Computed values

- substrate-free film of 5 cation planes cleaved parallel to (111) from a rhombohedral HfO2 crystal (R3), indexed on a 5.1 × 5.1 × 5.1 Å cell, with 2 × (O replaced by NH) on each face per 44 Å² cell, faces named by its polarization as cut: r²SCAN on r²SCAN+rVV10 geometries (remark: not checked against measurements) energy of the crystal that it was cut from relative to the bulk monoclinic (P21/c) phase 203.7 meV per cation
- free-standing Hf0.5Zr0.5O2 slab (parent phase: polar orthorhombic Pca21, orientation: (101), cation layers: 8), [001] polar axis, layer-by-layer Hf/Zr ordering, peroxide-type O adsorption on both faces (1 added O per face per 37 Å²): one-shot HSE06 on r²SCAN+rVV10 orbitals and geometries (remark: not checked against measurements) energy of the crystal that it was cut from relative to the bulk monoclinic (P21/c) phase 66.1 meV per cation